W₃MoGeSi₇ (Amm2, no. 38), Ti substitutional on W (next to 10 Si), 1 in 6 / GGA-PBEsol / density of states N(E) averaged over approximately EF ± 0.4 eV: 0.227 states/eV per atom
Ta₃Mo₂C₅ (Immm, no. 71) / GGA-PBE / density of states N(E) averaged over approximately EF ± 0.4 eV: 0.458 states/eV per atom
HfTaSi (Fmmm, no. 69), Nb substitutional on Ta, 8.33% Nb / GGA-PBE / density of states N(E) averaged over approximately EF ± 0.4 eV: 0.537 states/eV per atom
PtPdSi (I-4m2), neutral Pd vacancy, 24-atom cell / WC / density of states N(E) averaged over approximately EF ± 0.4 eV: 0.398 states/eV per atom
Ag2Ga (P-62m) / LDA / density of states N(E) averaged over approximately EF ± 0.4 eV: 0.285 states/eV per atom
HfMoCN (P3m1) / GGA-PBEsol / density of states N(E) averaged over approximately EF ± 0.4 eV: 0.363 states/eV per atom
CrCTe (Pmn2₁, no. 31) / GGA-PBE / density of states N(E) averaged over approximately EF ± 0.4 eV: 0.403 states/eV per atom / spin polarization ratio near the Fermi energy: 50.80 % / largest atomic spin magnetic moment: 2.005 μB
HfZrN₂ (P4/nmm, no. 129) / GGA-PBE / density of states N(E) averaged over approximately EF ± 0.4 eV: 0.315 states/eV per atom
CoCuAl3 (P3m1), Ni substituting for Cu, 1 in 6 / GGA-PBE / density of states N(E) averaged over approximately EF ± 0.4 eV: 0.343 states/eV per atom
NbSiAs (P4/nmm, no. 129) / GGA-PBE / density of states N(E) averaged over approximately EF ± 0.4 eV: 0.248 states/eV per atom
Ti₂ZrCN₂ (I4/mmm, no. 139), Fe substitutional on Ti, 1 in 10 / r²SCAN / density of states N(E) averaged over approximately EF ± 0.4 eV: 0.340 states/eV per atom / spin polarization ratio near the Fermi energy: -6.94 % / total spin magnetic moment of the cell: 3.609 μB / largest atomic spin magnetic moment: 3.332 μB
W₂Ti₂C₃Si (P3̄m1, no. 164) / WC / density of states N(E) averaged over approximately EF ± 0.4 eV: 0.399 states/eV per atom
CsCl-type LiHg, neutral H interstitial, 32-atom cell / SCAN / density of states N(E) averaged over approximately EF ± 0.4 eV: 0.287 states/eV per atom
Al₂Cu (P2/m, no. 10) / GGA-PBE / density of states N(E) averaged over approximately EF ± 0.4 eV: 0.313 states/eV per atom
PbZrSe₂S (Cm, no. 8) / LDA (remark: doubtful: the average over energy may be far from the value at the Fermi level itself, and can even change the other way) / density of states N(E) averaged over approximately EF ± 0.4 eV: 0.258 states/eV per atom
AlMo₃C₂N₂ (P3̄m1, no. 164) / LAK / density of states N(E) averaged over approximately EF ± 0.4 eV: 0.199 states/eV per atom